Within RPBE ΔSCF on r2SCAN+rVV10 geometries, a surface Mo atom (bonded to 2 O and 10 Mo, and to O of the adsorbate; 1.1 Å below the adsorbate-free surface's top heavy atom) beside intact adsorbed BuOH on O-covered Mo(110) (0.50 ML, threefold sites, 2×1) (at a coverage of 0.89/nm²) (remark: its lab check passed, but had no case like this) is found to have a Mo 3d5/2 binding energy (referenced to the Fermi level, calibrated to one measured line) of 228.30 eV and a XPS chemical shift of Mo 3d5/2 from the substrate component of 0.40 eV.